Compound & Case & Functional & Remark & Isotropic ⁶⁷Zn hyperfine coupling [MHz] & Principal ⁶⁷Zn hyperfine value (smallest in size) [MHz] & Principal ⁶⁷Zn hyperfine value (middle in size) [MHz] & Principal ⁶⁷Zn hyperfine value (largest in size) [MHz] \\
\hline
a-GaZnO (Ga:Zn = 1:2) & Zn atom (neighbours O at 1.88, 1.98 and 2.20 Å; H at 1.94 Å; nearest metal Zn at 2.59 Å; 1.68 Å from the defect) at an O vacancy holding one H (charge 0; as H on metal; the missing O was bonded to 1 Ga and 3 Zn; nearest metals Zn at 1.7 Å, Zn at 2.0 Å, Zn at 2.1 Å, Ga at 2.2 Å and Zn at 3.3 Å) & HSE06 on r²SCAN geometries & not checked against measurements; a learned potential made the glass; the isotropic part lacks core polarization; this form is never the stable one in HSE06 & 121 & 112 & 118 & 134 \\
amorphous Ga-Zn oxide (Ga:Zn = 1:5) & Zn atom (neighbours O at 1.94, 1.94, 1.94 and 2.11 Å; nearest metal Zn at 2.86 Å; 7.27 Å from the defect) at an O vacancy holding one H (charge 0; as H on metal; the missing O was bonded to 1 Ga and 2 Zn; nearest metals Zn at 1.8 Å, Zn at 2.1 Å, Zn at 2.7 Å, Ga at 2.7 Å and Zn at 2.8 Å) & LAK on r²SCAN geometries & not checked against measurements; a learned potential made the glass; the isotropic part lacks core polarization; this form is never the stable one in HSE06 & 8.3 & 7.3 & 7.6 & 10.1 \\
amorphous In-Ga-Zn-O (In:Ga:Zn = 1:3:6) & Zn atom (neighbours O at 1.88, 1.93 and 1.98 Å; nearest metal Ga at 2.66 Å; 4.66 Å from the defect) with the most spin in its sphere at an O vacancy holding one H (charge 0; as H on metal; the missing O was bonded to 2 Ga and 1 Zn; nearest metals Ga at 1.7 Å, Zn at 2.0 Å, Ga at 2.3 Å, Zn at 3.2 Å and Ga at 3.3 Å) & DFT-r2SCAN & not checked against measurements; a learned potential made the glass; the isotropic part lacks core polarization; this form is never the stable one in HSE06 & 307 & 293 & 294 & 334 \\
amorphous In-Ga-Zn-O (In:Ga:Zn = 1:1:2) & Zn atom (neighbours O at 1.99, 2.03, 2.03 and 2.05 Å; H at 2.02 Å; nearest metal Zn at 2.87 Å; 2.02 Å from the defect) at an O vacancy holding one H (charge 0; as H on metal; the missing O was bonded to 1 In, 1 Ga and 2 Zn; nearest metals In at 1.6 Å, Zn at 2.3 Å, Zn at 2.4 Å, Ga at 2.4 Å and Ga at 3.5 Å) & LAK on r²SCAN geometries & not checked against measurements; a learned potential made the glass; the isotropic part lacks core polarization; this form is never the stable one in HSE06 & 14.6 & 12.7 & 13.9 & 17.2 \\
low-density a-InGaZnO4 model with ρ = 5.24 g·cm⁻³ & Zn atom (neighbours O at 1.96, 2.05, 2.06 and 2.07 Å; nearest metal In at 3.10 Å; 2.22 Å from the defect) at an O vacancy with one H 2.5 Å away (charge 0; as H on metal; the missing O was bonded to 1 In, 1 Ga and 1 Zn; the metals nearest to the vacant site are In at 2.0 Å, Zn at 2.2 Å, In at 2.6 Å, Ga at 3.1 Å and Zn at 3.1 Å) & DFT-r2SCAN & not checked against measurements; a learned potential made the glass; the isotropic part lacks core polarization; this form is never the stable one in HSE06 & 25.6 & 20.4 & 21.1 & 35.3 \\
amorphous In-Ga-Zn-O (In:Ga:Zn = 2:3:1) & Zn atom (neighbours O at 1.96, 1.99, 2.04 and 2.18 Å; nearest metal Ga at 2.85 Å; 5.02 Å from the defect) at an O vacancy (charge +1; the missing O was bonded to 1 In and 2 Ga; nearest metals In at 1.4 Å, Ga at 2.0 Å, Ga at 2.4 Å, In at 3.3 Å and Zn at 3.5 Å) & HSE06 on r²SCAN geometries & not checked against measurements; a learned potential made the glass; the isotropic part lacks core polarization; this form is never the stable one in HSE06 & 6.1 & 5.7 & 5.8 & 6.8 \\